First-principles data

- LaPt5Ge2 (Immm): r²SCAN per-atom electron population of the occupied La(5d) states 2.1, E_F-referenced center of mass of the occupied La 5d partial DOS -3.26 eV, per-atom electron population of the occupied La(4f) states 0.2, E_F-referenced center of mass of the occupied La 4f partial DOS -2.45 eV, per-atom electron population of the occupied Pt(5d) states 9.0, E_F-referenced center of mass of the occupied Pt 5d partial DOS -3.80 eV
- Rh-Pt-Ga compound RhPt6Ga (Fmmm): r²SCAN d ln μ/d ln V of the magnetic moment μ 18.1, bulk modulus of elasticity 250 GPa
- Ba-Au-Ga compound Ba3Au3Ga (C2/m): r²SCAN V/N 31.4 Å³ per atom
- terbium copper germanide TbCu2Ge2 (I4/mmm): r²SCAN spectral extent of optical hyperbolicity 0.00 eV, mean imaginary part of the interband dielectric function from 800 to 2500 nm 25
- Hf-Ti-Ni compound Hf2TiNi2 (P4/mbm): r²SCAN g(E_F) 0.97 per eV per atom
- Ti2Pd5Pt5 (C2/m): r²SCAN reflectance (λ = 450 nm) 68 %, reflectance (λ = 550 nm) 66 %, reflectance (λ = 633 nm) 65 %, reflectance (λ = 650 nm) 65 %
- yttrium scandium tungsten nitride YScW2N6 (C2/c): r²SCAN stiffness coefficient c11 208 GPa, stiffness coefficient c12 96.5 GPa, stiffness coefficient c13 113 GPa, stiffness coefficient c22 127 GPa, stiffness coefficient c23 97.9 GPa, stiffness coefficient c33 235 GPa
- mercury sulfide HgS (I-43m): r2SCAN+rVV10 formation energy relative to the convex hull 194 meV atom⁻¹, cohesive energy per atom 1.96 eV per atom, crystal density 5.94 g/cm3, E_form (SOC) -0.056 eV per atom [experiment: HgS (P3121): formation enthalpy -58.16 kJ/mol (298 K, red form); HgS (phase not stated): cohesive energy 2.064 eV per atom (enthalpy of atomisation at 298.15 K); HgS (α (cinnabar), P3121): density 8.187 g/cm³]